Calculated properties

With rev-vdW-DF2, we obtain for the band of the O-H stretch of OH bonded to two Hf (one mode per cell) at the reacting site before the step O-HfCl3* + H2O → O-HfCl2(OH)* + HCl (earlier: HfCl4 binds at O-H and loses Cl as HCl) on hydroxylated m-HfO$_{2}$($\bar{1}$11) with 2.3 terminal and 2.3 bridging OH groups per nm² (cell area 1.3 nm²) (remark: not checked against measurements) an IR intensity per cell from the dynamic dipole normal to the surface of 1.1 km/mol.